First-principles data

According to DFT (PBEsol), a (0 0 1) slab of YbSi (space group Cmcm) (5.8 Å film) (remark: doubtful: two programs disagree under PBEsol) has a surface energy of 1.13 J/m2. According to r2SCAN meta-GGA, Zr substituting for Ti in TiNbSi4 (space group F222) (1 in 6) has a density of states within about 0.4 eV of the Fermi level of 0.255 states/eV per atom. According to DFT (PBE), a (1 1 1) slab of W (space group Im-3m) (4.6 Å film) has a work function of 3.98 eV. In the lab, the (111) surface of W (Im-3m) shows a work function of 4.39 eV (single crystal, (111) face, Smith data set). At the WC level, Si at the P position (Si_P) in a sheet of Fe2PCl (11.1% Si) (remark: doubtful: differences from other cells or methods may come from unequal k-meshes, smearings or other settings) shows a net spin moment of the cell of 39.12 μB and a largest spin moment on one atom of 2.071 μB. At the SCAN level, Na4BaS2I2 (space group P4/mmm) (remark: doubtful: it includes the strain energy of another functional's geometry) shows a formation energy of -1.54 eV/atom. According to r2SCAN meta-GGA, a (11-20) slab of TiP-type HfAs (9.4 Å film) (remark: doubtful: it includes the strain energy of another functional's geometry) has a surface energy of 1.57 J/m2. At the rev-vdW-DF2 level, a 2D slab of HPbOCl (space group C2/m) (2 layers) shows a cleavage energy of 0.45 J/m2. According to DFT (PBEsol), the (100) surface of PtGe2 (space group Pnnm) (11.5 Å film) has a surface energy of 1.70 J/m2.